Computed values

GeSe3Ti (space group R-3, no. 148) was studied in HSE06+D3(BJ) (remark: doubtful: a missing or small moment may come from starting with too little spin, or none), where its magnetic moment equals 0.00 μB/atom.
Within RPA@r2SCAN, AlNb2Mo (space group Fm-3m) is found to have an energy relative to the Immm structure of 39.75 meV/atom.
Within HSE12s, ordered SrPd2As1.5Sb0.5 (space group P-4m2, no. 115) is found to have a density of states within about 0.2 eV of the Fermi level of 0.414 states/eV per atom.
FeGaNi2 (space group P4/mmm, no. 123) (at 5 GPa) was studied in PBEsol, where its change in volume equals -2.384 %.
VZnGa2 (space group I-4m2) (-1.2% uniaxial strain along [001]) was studied in LDA, where its volume equals 13.6 Å³/atom.
Cd5Hg2Te7 (space group R3m, no. 160) was studied in Stillinger-Weber (force field), where its elastic constant C44 equals 16.50 GPa, its Poisson's ratio (Hill average) equals 0.312, its longitudinal speed of sound in a polycrystal equals 3.208 km/s, its transverse speed of sound in a polycrystal equals 1.676 km/s and its elastic Debye temperature equals 172.5 K.
D019 Fe3Ga (under uniaxial strain of +1% in the [0001] direction) was studied in LDA, where its magnetic moment equals 1.50 μB/atom.
Within PBEsol, Ga2STe2 (space group Imm2, no. 44) (-1.5% isotropic strain within the (100) plane) is found to have a volume of 27.2 Å³/atom.
AlC6Nb12Si5 (space group P-62m, no. 189) was studied in PBEsol, where its volume equals 13.7 Å³/atom.
I4InO12Rb (space group C2, no. 5) (+0.5% isotropic strain within the (001) plane) was studied in r2SCAN, where its volume equals 17.3 Å³/atom.
Within v2-sregTM, FeMn3Ni3 (space group R3m, no. 160) is found to have a density of states within about 0.2 eV of the Fermi level of 1.509 states/eV per atom.
Within PBEsol, Co3Pd2Si5 (space group P4/mmm, no. 123) (cell parameters taken from Co3Ni2Si5) is found to have a density of states within about 0.2 eV of the Fermi level of 0.587 states/eV per atom, a shear modulus (Hill average) of 68.84 GPa, a Young's modulus (Hill average) of 193.0 GPa, an elastic constant C11 of 363.0 GPa, an elastic constant C12 of 297.7 GPa and an elastic constant C13 of 311.6 GPa.